Relaxed structures from a DFT study of P on Si's site next to S on O's site in SiO2 (P3221)

They can include metastable forms, forms that only their symmetry keeps from distorting, and reference structures, such as a clean host or a free molecule. Many lattices were held, and may come from another functional. Learned potentials proposed many of the starting structures, and made any amorphous part.

A supercell with the defect (95 O, 1 P, 1 S and 47 Si atoms, net moment 1 μB), relaxed in HSE06:
144
Lattice="-12.2981 4.2602 0 -2.4596 -12.7805 0 7.3788 4.2602 10.8321" pbc="T T T"
Si -3.598 -6.279 0.026
Si -11.037 -2.001 0.001
Si -6.102 -2.001 0.012
Si -8.566 2.27 0
Si -1.213 -2.012 0.094
O -12.038 -5.958 0.54
O -4.631 -10.222 0.64
O -7.117 2.527 0.644
O -7.123 -6.019 0.665
O -2.192 -5.949 0.735
O -9.595 -1.728 0.665
O -4.667 -1.743 0.697
O -12.029 2.364 0.703
O -4.655 -6.768 1.14
O -9.616 -6.741 1.089
O -12.044 -2.534 1.147
O -7.13 -2.501 1.146
O -9.545 1.712 1.147
O -4.655 1.81 1.105
O -2.214 -2.437 1.282
S -2.051 -11.789 1.392
Si -11.059 -6.488 1.749
Si -6.105 -6.55 1.797
Si -1.175 -6.533 1.843
Si -8.573 -2.238 1.805
Si -10.981 1.914 1.84
Si -6.098 2.009 1.781
Si -3.806 -10.825 1.893
Si -3.702 -2.284 1.872
O -11.559 -7.86 2.412
O -6.623 -7.945 2.407
O -1.743 -7.919 2.437
O -4.201 -3.716 2.415
O -9.085 -3.623 2.441
O -6.59 0.613 2.418
O -11.459 0.521 2.485
O -2.19 0.741 2.518
O -10.988 -5.35 2.889
O -3.634 -9.653 2.99
O -6.037 -5.473 2.997
O -1.041 -5.472 3.048
O 1.441 -1.252 3.02
O -8.471 -1.126 2.968
O -6.029 3.1 2.966
O -3.725 -1.259 3.121
Si -7.523 -8.56 3.596
Si -2.649 -8.549 3.618
Si -10.019 -4.263 3.585
Si -5.1 -4.321 3.613
Si -7.501 -0.006 3.602
Si -9.993 4.25 3.586
Si -0.109 -4.311 3.656
Si -2.836 -0.065 3.736
O -1.049 -3.148 4.248
O -8.427 -7.42 4.277
O -3.562 -7.42 4.313
O -6.024 -3.173 4.256
O -10.909 -3.121 4.284
O -8.402 1.139 4.281
O 1.379 1.064 4.342
O -3.765 0.954 4.557
O -1.673 -9.188 4.73
O -9.089 -4.936 4.714
O -6.56 -0.66 4.736
O -1.685 -0.649 4.706
O -4.088 3.577 4.704
O -8.977 3.674 4.694
O -4.147 -4.914 4.771
O 0.819 -4.888 4.841
Si -8.539 -6.278 5.406
Si -6.059 -2.036 5.399
Si -1.13 -2.002 5.378
Si 1.318 2.245 5.431
Si -8.483 2.315 5.38
Si -3.643 -6.284 5.451
Si 1.323 -6.283 5.464
Si -3.636 2.256 5.495
O 0.325 -1.728 6.008
O -2.129 2.478 6.016
O -7.024 2.646 5.985
O -7.101 -5.981 6.067
O -2.188 -6.033 6.089
O -9.536 -1.79 6.145
O -4.603 -1.816 6.051
O 2.773 2.531 6.061
O 0.288 -6.79 6.588
O -4.665 -6.746 6.617
O -7.059 -2.516 6.568
O -2.119 -2.493 6.553
O 2.802 -2.409 6.555
O 0.326 1.801 6.622
O -7.079 6.021 6.575
O -4.587 1.986 6.762
Si -1.159 -6.515 7.231
Si -3.57 -2.264 7.205
Si 1.327 -2.214 7.176
Si -1.148 2.027 7.217
Si 3.771 2.024 7.224
Si -6.116 2.15 7.216
Si -6.118 -6.456 7.255
Si -8.486 -2.28 7.267
O -6.722 0.742 7.687
O 0.809 -3.598 7.822
O -1.668 -7.889 7.892
O -8.98 -3.658 7.934
O -4.033 -3.653 7.881
O 3.241 0.649 7.867
O -1.664 0.65 7.862
O -4.227 4.986 7.949
O -3.511 -1.121 8.338
O 1.359 -1.104 8.346
O -1.065 -5.366 8.357
O 3.949 -5.427 8.432
O -6.025 -5.287 8.37
O 3.858 3.14 8.385
O -6.138 3.204 8.432
O -1.124 3.164 8.362
Si -7.411 0.034 8.948
Si -5.031 -4.202 9.018
Si -0.126 -4.22 8.983
Si -2.604 0.024 9.011
Si 2.317 0.001 9.017
Si -0.17 4.277 9.028
Si 2.335 -8.521 9.063
Si -5.156 4.305 9.082
O -1.07 -3.092 9.637
O -5.893 -2.938 9.575
O -1.094 5.44 9.649
O 1.398 -7.357 9.662
O 1.399 1.129 9.703
O -3.539 1.155 9.667
O 3.977 -3.207 9.786
O -6.138 -0.507 9.827
O -6.12 5.391 9.768
O 0.813 -4.842 10.135
O 3.256 -0.686 10.132
O -4.203 -4.858 10.232
O -1.67 -0.596 10.169
O -4.202 3.632 10.194
O 0.746 3.629 10.186
O 5.676 3.626 10.255
P -6.106 -1.86 10.729
Si 1.303 -6.221 10.804
Si -1.177 -1.986 10.807
